Calculations on PtSnO [Pca21, No. 29] with HSE06 hybrid DFT yield an energy of formation of -0.69 eV per atom.

With MACE-MPA-0 (machine-learned potential), we obtain for YLuTa2N4 [P-3m1, No. 164] (3 + 3 superlattice) a volume of 11.7 Å³ per atom.

With DFT (PBEsol), we obtain for cubic antiperovskite Sr3SnO an energy of formation of -1.58 eV per atom.

With r2SCAN meta-GGA, we obtain for Mn2CoAl [F-43m, No. 216] (remark: doubtful: two programs disagree under PBEsol) a refractive index at 589 nm of 2.619 and an extinction coefficient at 589 nm of 2.518.

With r2SCAN meta-GGA, we obtain for ordered Ba0.5Sr0.5Pb2 [P2/m, No. 10] (1 + 1 superlattice) an energy of formation of -0.59 eV per atom.

With PET-OMat-S (machine-learned potential), we obtain for ordered Mg0.5Cd0.5Te [P-3m1, No. 164] (1 + 1 superlattice) a volume of 28.0 Å³ per atom.

Calculations on NiAu2Zn [P4/mmm, No. 123] with DFT (PBEsol) yield an energy of formation of -0.15 eV per atom.

With r2SCAN-L, we obtain for KYbSe2 [P63/mmc] a hole mass (harmonic mean over directions) of 0.542 m_e.

With DFT-LDA, we obtain for MnZnMo2O8 [P2] (1 + 1 superlattice) a net moment of 0.42 μB per atom.

Calculations on TiCu5 [Cmmm] with DFT (PBEsol) yield a bulk modulus of 159 GPa.

With DFT (PBEsol), we obtain for Rh2Ag [P-3m1, No. 164] a volume of 14.5 Å³ per atom.

With r2SCAN-L, we obtain for a sheet of InGaSSe2 (two layers, parallel, Se over In) (remark: doubtful: the k-mesh, or the interpolation on it, may be too coarse) a work function of 3.98 eV.

With GLLB-SC, we obtain for Ba2Mg2BiSbH2 [P21/m, No. 11] (2 + 2 superlattice) (remark: doubtful) a mean electron mass of 0.43 electron masses.

With HSE06 hybrid DFT, we obtain for Pt2Ge2TeSe [P21] (2 + 2 superlattice) a volume of 19.4 Å³ per atom.

Calculations on RuIrNi4Al2C [P4mm] (1 + 1 superlattice) with PET-OMat-S (machine-learned potential) yield an energy of formation of -0.32 eV per atom.

Calculations on LuScMn2Ru2Si2Ge2 [C222, No. 21] (1 + 1 superlattice) with DFT (PBEsol) yield a density of states within about 0.4 eV of the Fermi level of 0.498 states/eV per atom, a spin polarisation near the Fermi level of -9.94 % and a largest spin moment on one atom of 2.542 μB.